Compound	Space group	Case	Theory	Remark	Result
InGa2P2Sb	Imm2	-	DD-PBE0	-	calculated direct gap E_g,dir 0.508 eV
Cu3TaS3Te	R3m, no. 160	-	AM05	-	formation energy per atom -0.50 eV per atom
SrMoF6	R-3, no. 148	-	LDA+SOC	-	net magnetization 0.25 μB/atom
CaGe3S4	Pm, no. 6	-	LDA	-	volume per atom 20.2 A^3/atom
YAgCuIn	F-43m	-	r2SCAN	-	formation energy per atom -0.37 eV per atom
Sr2Pt2Sn	Immm, no. 71	-	r2SCAN	-	electronic density of states near the Fermi level (within about 0.2 eV) 0.504 states/eV per atom; direction-averaged Drude plasma frequency 4.104 eV; bulk resistivity × MFP, directional mean 18.70 10⁻¹⁶ Ω m²
CaTiF6	Fm-3m	-	r2SCAN	-	lattice parameter a 8.241 Å; density 2.396 g/cm^3; ⟨d_NN⟩ 1.918 Å
MgAgInTe3	Cm, no. 8	-	HSE03	-	volume per atom 34.2 A^3/atom
K3Na6As2P	Immm, no. 71	-1.5% biaxial strain in the (010) plane	PBEsol	without LO-TO splitting	maximum zone-center phonon frequency (no LO-TO splitting) 207 cm^-1
Y2B	R-3m, no. 166	-	PBEsol	-	electronic density of states near the Fermi level (within about 0.2 eV) 1.765 states/eV per atom; average v_F 1.791 10⁵ m/s
Sr2AuSb	Fm-3m	-	MS0	-	volume per atom 30.7 A^3/atom
MnCo	P-6m2	-	PET-OMAD-S (machine-learned potential)	-	VRH shear modulus G 136.6 GPa; Young's modulus E in the Hill approximation 354.4 GPa; C11 470.0 GPa; C12 233.6 GPa; C13 168.8 GPa; C33 546.4 GPa